First-principles data

GaAg2AuLa4 (R-3m, rhombohedral); HSE06; DOS within ~0.2 eV of E_F: 0.660 states/eV per atom
Cd2Gd (P6/mmm, hexagonal), (11-20) facet, t_film = 7.4 Å; r2SCAN; DOS within ~0.2 eV of E_F: 0.804 states/eV per atom; spin polarisation of the electronic states near the Fermi level: 17.07 %; max. atomic spin moment m_s: 7.699 μB
Ti2TaZn6 (P6/mmm), (10-10) surface, 6.3 Å film; HSEsol; DOS within ~0.2 eV of E_F: 0.583 states/eV per atom
ZnAuGe (F-43m, cubic), (110) facet, t_film = 6.4 Å; r2SCAN; DOS within ~0.2 eV of E_F: 0.297 states/eV per atom